With B2GP-PLYP-D3(BJ)//ωB97X-D3(BJ), we obtain for the gas-phase dissociative electron attachment e⁻ + TaCpCl4 → TaCpCl3 + Cl⁻ (remark: not checked against measurements) a thermodynamic energy threshold E_thr at 0 K of -0.06 eV.
Calculations on an ordered monolayer of the carboxylic acid C13H23F3O2 (R-COOH → RCOO* + ½ H2, R = 12,12,12-trifluorododecyl) on bare Mo(110) substrate with optB88-vdW on rev-vdW-DF2 geometries (remark: this kind of calculation missed its lab check; at one density or more, a carboxylate has bent over, and binds through its carbon too) yield an optimal packing density among 3.58, 4.09 and 4.77 (lowest energy per molecule) of 3.58 molecules/nm².
With r2SCAN+rVV10, we obtain for the reaction [C2H5S]* + MoCl5 → Cl* + [C2H5S]MoCl4 at a full inhibitor layer of ethanethiol (bound by EtSH + OH* → C2H5S* + H2O; 4.5 per nm²), less one molecule per cell, on a-Al2O3 slab with 7.2 surface OH per nm² (1.11 nm² surface unit cell) (remark: not checked against measurements; from a constrained structure, not a true saddle; one patch of a glass that a learned potential made; the slab has a lower form) a transition-state level, with the zero of energy at the separated reactants of -0.64 eV and an activation energy E_a referenced to the adsorbed state of 0.85 eV.
Calculations on a free-standing (100) film of 3 cation layers cut from polar orthorhombic (Pca21) ZrO2 (polar axis c, bare) with HSE06 on r2SCAN+rVV10 geometries (remark: not checked against measurements; the film left that phase as it relaxed, and what it became depends on the search) yield a surface excess energy per unit area relative to the parent crystal, averaged over both sides of 1.287 J/m², an E_rel (reference: bulk monoclinic P21/c) of 751.8 meV per cation and a vacuum-level difference ΔE_vac between the two sides (absolute value) of 0.01 eV.